{"compound": "AlN", "system": "boron–vacancy complex (B_Al–v_Al), charge -1, spin 1, about C1 symmetry, nucleus: N with 1 B at 1.59 Å and 2 Al at 1.94 to 1.95 Å, with the most spin", "method": "HSE06", "¹⁴N Fermi contact hyperfine constant [MHz]": 15.3, "dipolar hyperfine coupling T of ¹⁴N (A∥ = A_iso + 2T) [MHz]": 19.1, "¹⁴N nuclear quadrupole coupling constant [MHz]": 4.55, "nuclear quadrupole coupling asymmetry η": 0.48, "Voronoi atomic spin population ρ [electrons]": 0.814, "atomic s spin population ρs (PAW sphere) [electrons]": 0.021}
{"compound": "hexagonal BN", "system": "carbon–vacancy complex (C_N–v_N), at the measured lattice, charge +1, spin 1/2, about Cs symmetry, nucleus: N with 3 B at 1.41 to 1.49 Å, 2.5 Å from the atom with the most spin", "method": "HSE06", "¹⁴N Fermi contact hyperfine constant [MHz]": 2.02, "dipolar hyperfine coupling T of ¹⁴N (A∥ = A_iso + 2T) [MHz]": 3.10, "¹⁴N nuclear quadrupole coupling constant [MHz]": -0.69, "nuclear quadrupole coupling asymmetry η": 0.09, "Voronoi atomic spin population ρ [electrons]": 0.057, "atomic s spin population ρs (PAW sphere) [electrons]": 0.001}